{"compound": "Ga2PtIrNi2Ti2", "space_group": "Pm", "method": "DFT (r2SCAN)", "total spin mag. moment incl. SO coupling [μB per formula unit]": 0.15}